First-principles data

bare (0001)-oriented cobalt surface, surface Co atom (bonded to 9 Co, and to Si of the adsorbate; 0.1 Å below the adsorbate-free surface's top heavy atom) beside reacted Si2Cl6 (split into Cl3Si2 (on Co) and 3 × Cl (on Co)), coverage = 1.19/nm2 by r2SCAN ΔSCF on r2SCAN+rVV10 geometries (remark: its lab check passed, but had no case like this; other products may be lower; about the mean of a spin-split line) -> Co 2p3/2 binding energy shift relative to the substrate peak 0.00 eV, Co 2p3/2 initial-state shift vs. the substrate line -0.11 eV, final-state (screening) contribution to the Co 2p3/2 binding energy shift from the substrate line 0.11 eV
clean CoSi2(111) with the surface stacking sequence Si/Co/Si, surface Co atom (bonded to 7 Si, and to S of the adsorbate; 0.6 Å below the adsorbate-free surface's top heavy atom) beside intact adsorbed SO2, coverage = 0.91/nm2 by PBEsol ΔSCF on r2SCAN+rVV10 geometries (remark: its lab check passed, but had no case like this) -> Co 2p3/2 binding energy shift relative to the substrate peak 0.15 eV